Simulation summary

HSE06 hybrid DFT run on B4P3As in P3m1, (11-20) surface, 6.5 Å film finished: E_vac − E_VBM = 6.08 eV
HSE06 hybrid DFT run on Ca2MgIn6, (10-10) slab, about 11 Å thick (on the ordered crystal's own axes), with Al for the outermost In finished: computed energy gap = 0.00 eV
PBEsol+DMFT run on Hf3ZrCo4 in R-3m, neutral Hf vacancy (V_Hf) (site 1 of 2), 32-atom cell finished: max. long-lived d moment (PM state) = 0.588 μB, maximum short-time (τ = 0) d-shell moment = 1.528 μB
HSE06 hybrid DFT run on In4SiS4 in Cc finished: computed width of the largest electronic gap close to EF = 1.090 eV, computed E_gap (HOMO-LUMO) = 1.090 eV
r2SCAN meta-GGA run on AuNiSb in F-43m, neutral Sb vacancy (V_Sb), 24-atom cell, from the pure elements finished: energy of formation = 2.38 eV
PET-OMat-S (machine-learned potential) run on HfZrInAl in P4mm, neutral Zr-on-Hf antisite, 32-atom cell, from the pure elements finished: energy of formation = -0.25 eV
DFT (PBEsol) run on NbCo2Ga in Fm-3m, (110) surface, 8.3 Å film finished: density of states within about 0.2 eV of the Fermi energy = 0.865 states/eV per atom, spin polarization near EF = 9.29 %, maximum atom-resolved spin moment = 0.505 μB
vdW-DF2 run on Pt2CuAl3 in P-4m2, Pb substituting for Al (next to 4 Pt), 1 in 12 (remark: doubtful: it includes the strain energy of another functional's geometry) finished: substitution energy = 2.50 eV